DFT results

According to PBE0-D3(BJ)//ωB97X-D3(BJ), the gas-phase dissociative ionization e⁻ + GeCl(NMe2)2 → Ge(NMe2)2 + Cl⁺ + 2 e⁻ (remark: not checked against measurements) has a thermochemical onset at 0 K of 15.31 eV. At the r2SCAN+rVV10 with HSE06 band edges level, Ti at an interstitial site (Tiᵢ) in molybdenite (MoS₂) [P6₃/mmc, hexagonal] (in the growth that favours it most, with chemical potentials relative to the elements of -1.96 eV for Ti) (remark: a lower state may be missing; not checked against measurements) shows a defect formation energy ΔH_D,q (q = +3, E_F = E_V) of 0.61 eV, a defect formation energy ΔH_D,q (q = +2, E_F = E_V) of 0.80 eV, a defect formation energy ΔH_D,q (q = +1, E_F = E_V) of 1.98 eV and a defect formation energy E^f for a mid-gap Fermi level of 2.28 eV. According to r2SCAN+rVV10, the reaction OH* + pyrrole → NC4H4* + H2O on a-SiO₂ with a surface OH coverage of 4.1 per nm² (1.45 nm² cell) (remark: this method missed its lab check on barriers; an approximate top, which may be no true saddle; one patch of a glass that a learned potential made; the slab has a lower form) has a TS energy relative to separated reactants of 0.81 eV. At the ωB97M-V//ωB97X-D3(BJ) level, gaseous AsCl3 (name: arsenic trichloride) shows an IP_vert of 10.78 eV. At the rev-vdW-DF2 level, Al(acac)I adsorbed on Al/Ni-terminated NiAl(110) (acac: acetylacetonate) (remark: some starts fell apart, so it may be short-lived) shows a shortest interfacial Al–Ni bond, adsorbate Al to surface Ni of 2.31 Å, a shortest adsorbate-surface Al-Al bond length of 3.17 Å, a shortest interfacial I–Al bond, adsorbate I to surface Al of 3.16 Å, a largest C-C bond length inside the adsorbate of 1.49 Å, a maximum Al-O bond length within the adsorbate of 1.84 Å and a C–O bond distance in the adsorbate of 1.30 Å. At the ωB97M-V//PBE0-D3(BJ) level, the gas-phase reaction [Ga(OMe)]2 → 2 Ga(OMe) (remark: not checked against measurements) shows an enthalpy change of dissociation at 298 K of 122.4 kJ mol⁻¹, a Gibbs free energy change of the reaction at 298 K and 1 bar of 71 kJ mol⁻¹, a Gibbs free energy change of the reaction at 500 K and 1 bar of 36 kJ mol⁻¹ and a Gibbs free energy change of the reaction at 700 K and 1 bar of 3 kJ mol⁻¹. At the HSE06 level, a vacancy of Se beside a vacancy of Se in free-standing monolayer PdSe2 (pentagonal) (remark: not checked against measurements) shows a binding energy (neutral pair from neutral constituents, energy released on pairing) of -0.13 eV. At the r2SCAN+rVV10 level, ZrO₂ + 25 at.% Ce (cation basis), orthorhombic Pbca, antipolar (stress-free, one quasi-random Zr24Ce8O64 cell) shows an average Bader charge of Ce of 2.41 e, an average Bader charge of Zr of 2.69 e and an average Bader charge of O of -1.31 e. According to optB88-vdW//r2SCAN+rVV10, H2 adsorbed on a full inhibitor layer of ethanol (bound by EtOH + OH* → C2H5O* + H2O; 5.9 per nm²) on a-HfO₂ with a surface OH coverage of 6.7 per nm² (1.19 nm² cell) (remark: r2SCAN+rVV10 missed its lab check on layers' densities and losses; one patch of a glass that a learned potential made; the reference surface relaxed to a lower form) has an adsorption energy for molecular (undissociated) adsorption, negative if favourable of -0.14 eV. At the ωB97M-V/SMD//B3LYP-D4 level, hydrolysis of Si(OSiH₃)₂F–OSiH₃ (a cluster mimicking SiO₂) at the Si–O bond promoted by H₃PO₄(aq) (3 further explicit waters, etchant at 1 mol/L, associative path) (remark: this method missed its lab check) shows a gas-phase electronic term ΔE‡_gas of the Gibbs energy of activation at 25 °C of -28.6 kJ mol⁻¹, an implicit-solvent correction to the activation free energy at 25 °C of 20.5 kJ mol⁻¹, a zero-point component ΔE_ZPE of the Gibbs activation energy at 25 °C of 9.7 kJ mol⁻¹, a thermal enthalpy contribution to the Gibbs free energy of activation at 25 °C of -5.5 kJ mol⁻¹ and a −TΔS‡ at 25 °C of 71.0 kJ mol⁻¹. At the ωB97M-V/SMD//B3LYP-D4 level, the aqueous Ga–P oxidation reaction between Cl₂ and the Ga(OH)₂(H₂O)–PH₂ molecular cluster model of GaP (3 further explicit waters, etchant at 1 mol/L, multistep oxidation) (remark: this method missed its lab check; includes the metal's uptake of water; the metal may hold too few waters) shows an electronic energy ΔE of the prereaction complex referenced to the free reactants of -64.5 kJ mol⁻¹, an electronic energy of the first intermediate relative to the separated reactants (with the bond whole and no new group other than water on the metal after the oxidant has split) of -281.4 kJ/mol, an electronic energy of the second intermediate relative to the separated reactants (with the bond whole and no new group other than water on the metal after the oxidant has split) of -301.1 kJ/mol, an electronic energy of the third intermediate relative to the separated reactants (with the bond whole and a new group other than water on the metal after the oxidant has split) of -313.7 kJ/mol, an electronic energy of the fourth transition state (Ga–P bond breaking) with respect to the isolated reactants of -306.3 kJ mol⁻¹ and a relative electronic energy of the product complex (separated reactants set to zero) of -417.9 kJ mol⁻¹. At the PBEsol level, the band of the C-C stretch of CH3 bonded to C (mixed with the rock of CH3 bonded to C; skeletal bend at S bonded to C and three Ru; one mode per cell) at the reacting site after the step EtSH → SEt* + H* (EtSH dissociates at a bond to H) on clean Ru(0001) surface (1.0 nm² cell) (remark: not checked against measurements; the product may have lower forms) shows an IR intensity per cell with the field normal to the surface of 0.5 km/mol. At the ωB97M-V//ωB97X-D3(BJ) level, gaseous ReO2Me (name: methyldioxorhenium) shows an electronic energy difference (triplet minus singlet) of 0.17 eV. According to r²SCAN, Zn on Ti's site in TiAlN2 [I41/amd] (an ordered alloy) has a q_Bader(Zn) of 1.21 e, a Zn site moment, m(Zn) of 0.0 μ_B, a relaxation volume ΔV_rel of 1.0 Å3 and a closest Zn-N contact of 2.11 Å. At the rev-vdW-DF2 level, the reaction Mo(s) + MoI4(g) → 2 MoI2(s) (remark: this method missed its lab check, putting depositions too far uphill) shows a reaction energy without zero-point or thermal corrections of -2.74 eV, a ΔG_rxn (200 °C, each gas at 1 bar) of -1.55 eV, a ΔG_rxn (300 °C, each gas at 1 bar) of -1.31 eV and a ΔG_rxn (400 °C, each gas at 1 bar) of -1.08 eV. According to HSE06 on r2SCAN geometries, an O atom (bonded to 1 In and 2 Zn; 3.04 Å from the defect) at an O vacancy (charge +2; the missing O was bonded to 1 Ga and 3 Zn; nearest metals Zn at 2.2 Å, Zn at 2.4 Å, Ga at 2.7 Å, Zn at 2.9 Å and In at 3.5 Å) in non-crystalline In–Ga–Zn oxide with [In]:[Ga]:[Zn] = 1:2:1 (remark: such values missed their lab check; a learned potential made the glass) has a ¹⁷O quadrupole coupling constant (C_Q) of 4.40 MHz.